Calculated properties

When interstitial Ru in monoclinic hafnia (No. 14) (spin state with total moment 1 μB for defect charge +1 and 0 μB for defect charge 0) is calculated with HSE06 + one-dimensional multiphonon theory (remark: other routes probably dominate; such values missed their lab check badly, and real capture can be far faster), the direct multiphonon capture cross-section at 300 K (electron capture at charge +1) is 4.8e-17 cm², the direct multiphonon capture cross-section at 150 K (electron capture at charge +1) is 2.7e-17 cm², the direct multiphonon capture cross-section at 450 K (electron capture at charge +1) is 9.6e-17 cm², the direct multiphonon capture coefficient at 300 K (electron capture at charge +1) is 4.5e-10 cm³/s and the activation energy of the capture cross-section near 300 K (electron capture at charge +1) is 0.04 eV. We ran harmonic transition-state theory on optB88-vdW//rev-vdW-DF2 on the decomposition of surface-bound CCHCHO to surface-bound CCHCO and hydrogen adatom on Ir(111) (remark: the same calculation in rev-vdW-DF2 missed its lab check on barriers) and found that its log10 of the forward rate constant in s⁻¹ (200 °C) is 7.1, its log10 of the forward rate constant in s⁻¹ (300 °C) is 8.3, its log10 of the forward rate constant in s⁻¹ (400 °C) is 9.1 and its log10 of the backward rate constant in s⁻¹ (300 °C, per site at unit coverages) is 6.3. When gaseous Ge(SiH3)2 (name: bis(silyl)germanium) is calculated with PBE0-D3(BJ)//ωB97X-D3(BJ) (remark: not checked against measurements), the adiabatic ionization energy is 7.72 eV, the vertical electron affinity is 1.79 eV, the adiabatic electron affinity is 2.04 eV and the anion vertical detachment energy is 2.17 eV. When a Zn atom (bonded to 4 O; 3.63 Å from the defect) at an O vacancy holding one H (charge -1; as H on metal; the missing O was bonded to 4 Zn; nearest metals Zn at 1.9 Å, Zn at 2.1 Å, Zn at 2.1 Å, Zn at 2.8 Å and Zn at 3.0 Å) in amorphous indium gallium zinc oxide with an atomic ratio of In:Ga:Zn = 1:1:4 is calculated with HSE06 on r2SCAN geometries (remark: such values missed their lab check; a learned potential made the glass; it may ionize in a larger cell; metals trap two of the electrons, and in HSE06 such forms are almost never as stable as charge +1), the quadrupole coupling C_Q of ⁶⁷Zn is 10.0 MHz. We ran r²SCAN on Si substituting for Co at the Σ3 (112)[1-10] symmetric tilt grain boundary in fluorite CoSi2 (substituting for Co 1.1 Å from the boundary plane, one antisite atom per 1.04 nm²) (remark: not checked against measurements) and found that its segregation energy from a substitutional site in bulk CoSi2 (negative if bound) is -0.46 eV. We ran transition-state theory on optB88-vdW//r2SCAN+rVV10 on the reaction WCl4* + H2 → WHCl3* + HCl on amorphous Si3N4 with 4.3 NH2 and 4.3 NH per nm², carrying the product of N-H* + WCl5 → N-WCl4* + HCl (1.16 nm² cell, gas at 10 Pa) (remark: not checked against measurements; its edge-sharing tetrahedra may be unusually reactive; one patch of a glass that a learned potential made; the slab has a lower form) and found that its Arrhenius activation energy of the reaction from the adsorbed state (250 °C) is 1.16 eV, its log10 of the rate constant of the reaction from the adsorbed state in s⁻¹ (250 °C) is -0.7, its log10 of the reverse rate constant in s⁻¹ (250 °C) is 8.5, its Arrhenius activation energy of desorption of the gaseous product (250 °C) is 0.47 eV, its log10 of the rate constant of desorption of the gaseous product in s⁻¹ (250 °C) is 10.5 and its log10 of the reaction probability per collision (250 °C) is -14.2. We ran r2SCAN+rVV10 on a C atom (bonded to 3 H and C) of intact adsorbed EtCOOH on pristine C54 TiSi$_2$(001) (θ = 0.64 nm⁻²) (remark: the thin slab distorts; the surface is metastable, as it has a lower form; a bond of the surface opens) and found that its bond length C-H is 1.09 Å, its bond length C-C is 1.52 Å and its height above the adsorbate-free surface's top heavy atom is 3.3 Å. When aqueous C6H18N4 (singlet; ligand, in any protonation state: triethylenetetramine) is calculated with ωB97M-V/SMD//B3LYP-D4 with 12 explicit outer waters, the mean total intrinsic atomic orbital charge on the outer waters is -0.44 e. When electron-impact ion-pair formation from gas-phase CHF$_2$CF$_2$ yielding CHF$_2$⁺ and CF$_2$⁻ (parent molecule: 1,1,2,2-tetrafluoroethyl radical) is calculated with PBE0-D3(BJ)//ωB97X-D3(BJ) (remark: not checked against measurements), the thermochemical threshold energy at 0 K is 10.97 eV. When F⁻-induced scission of the Ge-H bond of GeH(GeH$_3$)$_2$-H (a Ge model cluster) in water (no further explicit waters, etchant at 1 mol/L, direct path with no adduct) is calculated with r2SCAN-D4/SMD//B3LYP-D4 (remark: this method missed its lab check; the change with temperature is unreliable; rough, as its top isn't a saddle; with so few waters the separated reactants lie too high, so the etchant seems too reactive; ωB97M-V's barriers for Ge and SiGe are far above those from measured etch rates), the log10 of the Eyring rate per bond in s⁻¹ (80 °C, 1 mol/L of etchant) is -4.1. We ran PBE0-D3(BJ) on gaseous ZrCl4(C2H4) and found that its dipole moment is 2.88 D, its HOMO energy is -8.72 eV, its theoretical HOMO-LUMO gap is 6.06 eV, its zero-point energy is 153.0 kJ/mol, its standard entropy at 298 K is 458 J/(mol K) and its harmonic wavenumber of the strongest infrared band is 413 cm-1. We ran optB88-vdW//rev-vdW-DF2 on the reaction CH2CHCH2O* → CHCHCH2O* + H* on Co(0001) (remark: the same calculation in rev-vdW-DF2 missed its lab check) and found that its activation barrier from the adsorbed reactant is 0.63 eV. We ran r2SCAN molecular dynamics on the recoil ejection of N from the surface of uncovered TiN(100) substrate (kick 25° from the outward normal at a random open azimuth to the N atom, which has 5 N-Ti bonds to the surface and is outermost, 0.71 nm² cell at 0 K, one trajectory after a recoil of 11.89 eV) and found that its rise of the N (at 5.01 fs) is 0.57 Å, its rise of the N (at 9.64 fs) is 1.06 Å, its rise of the N (at 14.8 fs) is 1.53 Å, its rise of the N (at 21.84 fs) is 2.07 Å, its rise of the N (at 30.16 fs) is 2.55 Å and its rise of the N (at 41.08 fs) is 3.06 Å. When gaseous TiF2 (name: titanium difluoride) is calculated with B2GP-PLYP-D3(BJ)//ωB97X-D3(BJ) (remark: not checked against measurements), the adiabatic ionization energy is 7.89 eV, the adiabatic electron affinity is 0.99 eV and the anion vertical detachment energy is 1.03 eV. We ran BEEF-vdW on rescaled rev-vdW-DF2 geometries on As substituting for one Al atom in the top layer of Al/Ru-terminated RuAl(110) (remark: the same calculation in rev-vdW-DF2 missed its lab check on pure metals) and found that its substitution energy (As taken from gaseous AsH3 minus 3/2 H2, Al returned to solid Al) is -0.96 eV and its segregation energy (from the like site 4.2 Å deep, negative if this site is favored) is -0.94 eV. We ran HISS on H interstitial near the nitrided SiO$_2$/4H-SiC interface on the polar faces (depth 3.5 Å in a-SiO$_2$ from interface 1, Si-face 4H-SiC(0001)/nitrided SiO$_2$, binds to 1 O in charge state +1 and to 1 Si in charge state -1) (remark: one site in one model; a metastable level in HSE06; its depth differs with its charge; the same calculation in HSE06 missed its lab check) and found that its transition level above valence band of 4H-SiC (+1/0) is 3.32 eV. We ran HSE06 on r2SCAN+rVV10 geometries on tetragonal (P42/nmc) ZrO2 with Ce on 12.5% of the cation sites (clamped to the polar phase's (111) plane at 0% biaxial strain, in its own lowest orientation, one quasi-random Zr28Ce4O64 cell) (remark: not checked against measurements) and found that its theoretical band gap (counting any defect levels) is 4.12 eV. We ran ωB97M-V//ωB97X-D3(BJ) on the gas-phase dissociation MoHF4 → MoF4 + H (remark: not checked against measurements) and found that its bond dissociation energy at 0 K is 1.74 eV. When an O atom (bonded to 2 In and 2 Zn; to 2 In and 1 Zn without the defect; 3.08 Å from the defect) at interstitial H (charge +1; as a hydroxyl; nearest metals Zn at 2.5 Å, In at 2.5 Å, Zn at 2.8 Å, In at 2.8 Å and Zn at 2.8 Å) in amorphous indium gallium zinc oxide with an atomic ratio of In:Ga:Zn = 1:3:6 is calculated with LAK on r2SCAN geometries (remark: such values missed their lab check; a learned potential made the glass), the quadrupole coupling C_Q of ¹⁷O is -3.44 MHz. We ran r2SCAN+rVV10 on one triplet O2 molecule in Si$_{32}$P$_4$O$_{74}$ supercell representing PSG with Si/P = 8 (at rest in the lowest-energy site of one cell, centered 3.09 Å from the nearest atom of the pristine glass, shortest O–O contact 3.09 Å) (remark: the glass is a bond-switching model; the search can miss sites where the gas takes an electron or reacts) and found that its harmonic wavenumber of the guest with the glass held still (highest mode) is 1630 cm-1, its harmonic wavenumber of the guest with the glass held still (2nd highest mode) is 80 cm-1, its harmonic wavenumber of the guest with the glass held still (3rd highest mode) is 80 cm-1, its harmonic wavenumber of the guest with the glass held still (4th highest mode) is 70 cm-1, its harmonic wavenumber of the guest with the glass held still (5th highest mode) is 70 cm-1 and its harmonic wavenumber of the guest with the glass held still (6th highest mode) is 40 cm-1. When an O atom (bonded to 1 Ga and 3 Zn; 3.77 Å from the defect) at an O vacancy (charge 0; the missing O was bonded to 2 In, 1 Ga and 1 Zn; nearest metals In at 1.8 Å, Zn at 1.9 Å, Ga at 2.2 Å, In at 2.7 Å and Zn at 3.2 Å) in amorphous InGaZnO$_4$ is calculated with LAK on r2SCAN geometries (remark: such values missed their lab check; a learned potential made the glass), the quadrupole coupling C_Q of ¹⁷O is 4.61 MHz. We ran PBE0-D3(BJ)//ωB97X-D3(BJ) on the gas-phase dissociative electron attachment e⁻ + MgCl(OEt) → Mg(OEt) + Cl⁻ (remark: not checked against measurements) and found that its thermochemical threshold energy at 0 K is 1.13 eV. When an N vacancy in a stack of amorphous HfO2 and amorphous SiO2 between TiN(001) electrodes with 1.7 more O per nm² (in the electrode's outer plane at interface 1 (with the amorphous HfO2), at a site bonded to 5 Ti, 8.6×10¹³ per cm²) is calculated with PBEsol (remark: one site in one model; only its sign was checked against measurements), the shift of the electron barrier (positive if the effective work function rises) is -0.07 eV. We ran PBE0-D3(BJ)//ωB97X-D3(BJ) on NiPr$_2$⁻ formation from SnCl$_3$(NiPr$_2$) by gas-phase DEA with loss of neutral SnCl$_3$ (remark: not checked against measurements) and found that its thermochemical threshold energy at 0 K is 1.74 eV. When the etch step HBr(g) → Br (on 4 Ni) + H (on 4 Ni) (HBr breaking its H-Br bond) on bare Ni(100) (0.96 nm² cell) is calculated with rev-vdW-DF2//r2SCAN+rVV10 (remark: not checked against measurements), the reaction energy (from the separated reactants to the product) is -2.48 eV. We ran HSE06 on C migration by the interstitial mechanism in MgO (Fm-3m) (path: the lowest for long-range travel, charge 0) (remark: the supercell may bias an open shell's anisotropy; not checked against measurements) and found that its lowest principal value of the saddle's elastic dipole less the ground state's orientation average (positive if it expands the crystal) is -9.0 eV, its middle principal value of the saddle's elastic dipole less the ground state's orientation average (positive if it expands the crystal) is 1.0 eV and its highest principal value of the saddle's elastic dipole less the ground state's orientation average (positive if it expands the crystal) is 10.0 eV. We ran PBEsol on r2SCAN geometries on interstitially incorporated Mo in amorphous NbN (relaxed from the largest voids, site-averaged) (remark: the same calculation in r2SCAN missed its lab check; a learned potential made the glass; the glass settled further at some sites; other atoms move most in some hops; single hops understate the barrier to diffusion) and found that its barrier of the easiest single hop is 1.84 eV and its solution energy at the easiest hop's saddle (against bulk Mo) is 2.30 eV. We ran r2SCAN+rVV10 on a vacuum-separated Hf$_{0.5}$Zr$_{0.5}$O$_2$ (111) slab containing 5 cation planes and constructed from the non-centrosymmetric orthorhombic structure (space group Pca2_1) (polar axis c, Hf and Zr in alternate planes, at +3% biaxial strain, with 1 × (OH⁻ added on the positive face and H⁺ added on the negative face) per 48 Å² cell) (remark: not checked against measurements) and found that its mean bond length of O bound to 2 cations (at the polarization's negative face) is 2.02 Å, its mean Bader charge of O bound to 2 cations (at the polarization's negative face) is -1.28 e, its mean bond length of O bound to 3 cations (at the polarization's negative face) is 2.19 Å, its mean Bader charge of O bound to 3 cations (at the polarization's negative face) is -1.34 e, its mean bond length of O bound to 4 cations (at the polarization's negative face) is 2.21 Å and its mean Bader charge of O bound to 4 cations (at the polarization's negative face) is -1.33 e. We ran LDA on Sc-doped monoclinic ZrO$_2$ (P21/c) with Sc on 6.25% of cation sites and charge-compensating vacancies on 1.56% of O sites (in-plane cell vectors of the polar phase's (111) plane scaled by +3% biaxial strain, own orientation of lowest energy, one special quasi-random Zr$_{30}$Sc$_2$O$_{63}$ cell) (remark: not checked against measurements) and found that its shortest edge of the pseudocubic cell is 4.951 Å, its middle edge of the pseudocubic cell is 5.099 Å and its longest edge of the pseudocubic cell is 5.316 Å. We ran LDA on (Ga, F) co-substituted perovskite BaTiO$_3$ (1 Ga on Ti sites and 1 F on O sites per 8 formula units) (minimum-energy configuration among those examined, no residual stress, sp. gr. Cm) (remark: not checked against measurements) and found that its theoretical band gap is 1.81 eV. We ran harmonic transition-state theory on optB88-vdW//rev-vdW-DF2 on SiCl$_2$OC(CH$_3$)(CHC(CH$_3$)(O))(a) → acac(a) + SiCl$_2$(a) on NiSi (111) with Ni/Si termination (acac: acetylacetonate) (remark: the same calculation in rev-vdW-DF2 missed its lab check on barriers) and found that its log10 of the backward rate constant in s⁻¹ (300 °C, per site at unit coverages) is 4.7. When the gas-phase dissociative ionization e⁻ + SiCl2(AsH3) → SiCl2⁺ + AsH3 + 2 e⁻ is calculated with CCSD(T)//ωB97X-D3(BJ) (remark: not checked against measurements), the thermochemical threshold energy at 0 K is 9.75 eV.